Simulation summary

TaWV2S8 (Pmm2), no spin; r2SCAN+D3(BJ); cell length a 3.206 Å; unit cell dimension b 12.09 Å; unit-cell parameter c 5.567 Å; D_calc 5.565 g/cm3; mean nearest-neighbour distance 2.371 Å
trigonal Se; HSE06+D3 (remark: doubtful: two programs disagree under rev-vdW-DF2); cell length a 4.580 Å; vs expt.: a = 4.35, c = 4.95 Å (hexagonal, X-ray diffraction)